Calculations on the etch reaction LaF3(s) + HCOOH(g) → LaF2(HCOO)(g) + HF(g) of solid LaF3 (P-3c1) with ωB97M-V//r²SCAN+rVV10 (remark: only r2SCAN+rVV10 has a lab check's verdict) yield a ΔE_overall per atom removed of 4.50 eV.

With rev-vdW-DF2, we obtain for the reaction SiCl* → Cl* + Si* on Ni/Si-terminated NiSi(010) (axes b < a < c) (remark: the saddle is mainly another motion than the bond's breaking) a Si–Cl distance in the transition state, breaking bond of 2.17 Å, a ν_imag of the transition state (magnitude, slab frozen) of 52 cm-1, a net charge on the adsorbate at the saddle point (Bader partitioning) of -0.01 e and a zero-point energy correction to the forward activation energy of -0.01 eV.

With ωB97X-D3(BJ), we obtain for the product complex for the gas-phase ligand-exchange reaction PtF6 + AlCl3 → PtClF5 + AlCl2F (triplet) a Pt–F separation for the bond that undergoes scission in the reaction of 4.15 Å, a Mayer bond order for the platinum–fluorine bond that undergoes cleavage in the reaction of 0.00, an Al–Cl separation for the bond that undergoes scission in the reaction of 2.44 Å, a Mayer bond order for the aluminum–chlorine bond that undergoes cleavage in the reaction of 0.49, a r(Pt–Cl) for the bond made in the reaction of 2.28 Å and a Pt-Cl Mayer bond order (bond formed by the reaction) of 0.74.

With DD-PBE0 on HSE06 geometries, we obtain for a substitutional Au atom (Au_Si) in c-Si (charge +1, spin 1, about Cs symmetry, nucleus: Si with 4 Si at 2.34 to 2.36 Å, 3.88 Å from the atom with the most spin, mean of 2 alike) (remark: the ground state is unsure) a ∫(ρ↑ − ρ↓) dV over the atom's Voronoi cell of 0.037 electrons.

Calculations on Si2Cl6 adsorbed on OH-terminated amorphous Al2O3 (7.2 OH nm⁻²) (coverage 0.90 per nm², intact) with RPBE-D3//r²SCAN+rVV10 (remark: not checked against measurements; one small patch, and a learned potential made the glass; the surface is metastable, as it has a lower form; a bond of the surface opens) yield an adsorption energy E_ads (negative = exothermic) of -1.02 eV.

With RPBE//r²SCAN+rVV10, we obtain for the etch step *NH + HCl(g) → Cl (held as an anion, near the surface but with no covalent bond to it) + *NH-H (HCl splitting its H-Cl bond) on TiN(111), with a full layer of NH in the places of the next N (0.93 nm² cell) (remark: not checked against measurements) an E_ads before reaction (negative = bound) of 0.02 eV and a reaction energy relative to the separated reactants of -0.29 eV.

With rev-vdW-DF2, we obtain for an ordered monolayer of the thiol C11H24OS (R-SH → RS* + ½ H2, R = 11-hydroxyundecyl) on W(110) (clean surface) (3.54 molecules per nm², 1 per cell) (remark: this kind of calculation missed its lab check; such tilts were far too large) an inclination of the molecular tails to the surface normal of 51 °.

Calculations on a layer of adsorbed CH3 on silicon-terminated NbSi2 (10-12) (1.53 nm² cell) with r²SCAN+rVV10//rev-vdW-DF2 (remark: not checked against measurements; the surface itself rearranges; at best metastable in rev-vdW-DF2; may be far too high, as forms that rebuild the surface were set aside) yield an E_ads per adsorbate at 11.1 nm⁻² (average, negative = bound) of -1.72 eV and an E_ads per adsorbate at 11.7 nm⁻² (average, negative = bound) of -1.58 eV.

Calculations on the aqueous reaction HF + H8O6Si4 (SMILES O[Si]1(O)O[SiH2]O[SiH2]O[SiH2]O1) → SiF(OH)2(OSiH2OSiH2OSiH2OH) (undissociated molecules at 1 mol/L in pure water, no explicit solvent) with PBE0-D3(BJ)/SMD//B3LYP-D4 (remark: checked against only a few measurements; the continuum hydrates HF too weakly) yield a Gibbs free energy change for the reaction at 25 °C of -5.5 kJ mol⁻¹.

Calculations on vacancy-compensated Y-doped Pca2₁ ZrO2, Y on 6.25% of cation sites and vacancies on 1.56% of O sites ((111) film at -2% biaxial strain, one quasi-random Zr30Y2O63 cell) with r²SCAN (remark: not checked against measurements) yield a cell length a of 5.244 Å, a b lattice parameter of 5.055 Å and a c lattice parameter of 5.106 Å.

Calculations on the reaction O-H* + Ru(tmm)(CO)3 → O-Ru(CO)3(tmm·H)* (Ru(tmm)(CO)3 = tricarbonyl(trimethylenemethane)ruthenium) at a full inhibitor layer of 3-hexyne (bound by hexyne + H* → C6H11*; 2.5 per nm²), less one molecule per cell, on a-HfO2 with an OH site density of 6.7 sites/nm² (1.19 nm² cell) with optB88-vdW//r²SCAN+rVV10 (remark: not checked against measurements; from a constrained structure, not a true saddle; one patch of a glass that a learned potential made; the true top may be higher) yield a transition-state level, with the zero of energy at the separated reactants of 0.34 eV, a transition-state energy relative to the adsorbed state of 1.35 eV and a shift of the transition-state energy by the inhibitor, inhibited less uninhibited surface, each at its best site of 0.09 eV.

With rev-vdW-DF2, we obtain for MoF2 adsorbed on I-precovered Mo(110) with 6.2 I atoms per nm² (1.12 nm² cell) a Bader net charge Q_ads of -0.39 e, an adsorption-induced work function change of 0.50 eV and a largest harmonic frequency of the adsorbed species of 542 cm-1.

With transition-state theory on CCSD(T)//PBE0-D3(BJ), we obtain for the gas-phase reaction Si(nBu)F3 → SiHF3 + C4H8 (C4H8: 1-butene) (remark: not checked against measurements) a log10 of the high-pressure-limit rate constant in s⁻¹ at 200 °C of -24.5, a log10 of the high-pressure-limit rate constant in s⁻¹ at 300 °C of -17.9 and a log10 of the high-pressure-limit rate constant in s⁻¹ at 400 °C of -13.3.

Calculations on B on Mg's site next to Na on Mg's site in MgO (Fm-3m) (charge 0, Cs symmetry, local vibrational mode: the 2nd highest of 4) with PBEsol at r²SCAN's lattice (remark: its lab check passed, but had no case like this) yield an ω_harm of 1084 cm-1.

Calculations on R3m InGaZnO4 with 25% of the Zn atoms replaced by Ca (3.1×10²¹ cm⁻³) (crystal with Ga and Zn in separate layers, periodic array of neutral dopants, at the undoped r2SCAN lattice, no spin-orbit coupling) with LAK on r²SCAN geometries (remark: not checked against measurements) yield a computed host bandgap before doping of 1.981 eV and a computed HOMO–LUMO gap of the doped supercell over the sampled k-points of 2.384 eV.

Calculations on H2 adsorbed on amorphous TiO2 with 4.1 OH per nm², carrying the product of Ru(dmbd)(CO)3 → Ru(dmbd)(CO)2* + CO (1.46 nm² cell) with r²SCAN+rVV10 (remark: not checked against measurements; one patch of a glass that a learned potential made) yield an energy of molecular adsorption, with negative values meaning bound of -0.25 eV.

Calculations on the reaction Si2H4⁺(g) → Si2H3⁺(g) + H(g) (parent molecule: disilene) with ωB97M-V//ωB97X-D3(BJ) (remark: not checked against measurements) yield a D(0 K) of 2.77 eV.

With ωB97X-D3(BJ), we obtain for the gas-phase abstraction Al(C2H5)3 + CH3 → Al(CH3CH)(C2H5)2 + CH4 a doublet TS entropy relative to isolated reactants (T = 298 K, p = 1 bar) of -119.8 J/(mol K) and a ΔZPVE from the separated reactants to the doublet TS of -2.5 kJ mol⁻¹.

Calculations on the aqueous cleavage of the Ge-H bond of Ge(OH)3-H by HF (3 further explicit waters, etchant at 1 mol/L, associative path) with PBE0-D3(BJ)/SMD//B3LYP-D4 (remark: this method missed its lab check; the change with temperature is unreliable; ωB97M-V's barriers for Ge and SiGe are far above those from measured etch rates) yield a log10(k_Eyring/s⁻¹) per bond at 80 °C with 1 mol/L etchant of -5.7.

Calculations on gaseous Al(OAc)2⁻ (singlet, rearranged, anion of: bis(acetato)aluminium) with ωB97X-D3(BJ) yield an Al Hirshfeld charge of -0.01 e.

Calculations on Si2H6* dissociation into SiH3SiH2* + H* on the Ir(111) surface at an acac coverage of 3.1 nm⁻² (1.61 nm² cell, acac: acetylacetonate) with harmonic transition-state theory on rev-vdW-DF2 (remark: this method missed its lab check on clean surfaces' barriers; the layer has a lower arrangement that the search missed; the barrier may be too high, as the path starts above the reactants' lowest state; the layer rearranges into a higher form than its reference, and a lower one may exist; the search may have missed a lower arrangement of the layer; the saddle is mainly another motion than the bond's breaking) yield a decadic logarithm of the reactive sticking coefficient at 300 °C in the absence of blocking by the layer of -6.2.

With r²SCAN+rVV10//rev-vdW-DF2, we obtain for the surface step NH3* + I* → NH2* + HI* on γ-TiAl(110) terminated by Al (remark: not checked against measurements; the slab's lower magnetic state isn't used) a reaction energy with each species adsorbed separately of 1.17 eV.

Calculations on an unsupported (111) film with a thickness of 1.76 nm, made of cubic Rh (Fm-3m, #225) (8 atomic layers, with 8 N atoms/nm² adsorbed in an ordered layer on the top face, 300 K, current along [1-21]) with RPBE on rescaled r²SCAN geometries (remark: not checked against measurements; functionals differ widely on its moments; for the clean film: the relaxation wasn't fully converged) yield a ballistic conductance ratio G/G_clean (same crystallographic direction) of 0.913.

With r²SCAN ΔSCF on r²SCAN+rVV10 geometries, we obtain for a surface Al atom (bonded to 6 Ni and 2 Al, and to Cl of the adsorbate; 0.2 Å above the adsorbate-free surface's top heavy atom) beside intact adsorbed AlMe2Cl on bare (110) face of NiAl (coverage 1.08 per nm²) (remark: its lab check passed, but had no case like this) an Al 2p3/2 core-level shift with respect to the substrate line of 0.46 eV, an Al 2p3/2 core-level shift excluding final-state screening, relative to the same line of the substrate of 0.58 eV and a core-hole screening contribution to the Al 2p3/2 BE shift relative to the substrate signal of -0.12 eV.